According to transition-state theory on HSE06-D3(BJ)//r²SCAN+rVV10, the reaction O-H* + SiH3Me → O-SiH2Me* + H2 (SiH3Me = methylsilane) on amorphous SiO2 with 4.1 OH per nm² (1.45 nm² cell, gas at 10 Pa) (remark: not checked against measurements; one patch of a glass that a learned potential made; the slab has a lower form) has a log10 of the rate constant of desorption of the gaseous product in s⁻¹ (250 °C) of 12.1. According to transition-state theory on r²SCAN+rVV10, the reaction N-H* + RuCp2 → N-Ru(C5H5)* + CpH (RuCp2 = bis(cyclopentadienyl)ruthenium) at a full inhibitor layer of acetic acid (bound by AcOH + NH2* → C2H3O2* + NH3; 4.3 per nm²) on amorphous Si3N4 with 4.3 NH2 and 4.3 NH per nm² (1.16 nm² cell, gas at 10 Pa) (remark: not checked against measurements; its edge-sharing tetrahedra may be unusually reactive; one patch of a glass that a learned potential made; the slab has a lower form; with estimated vibrations) has a log10 of the rate constant of desorption of the gaseous product in s⁻¹ (250 °C) of 6.6 and a log10 of the reaction probability per collision (250 °C) of -29.2.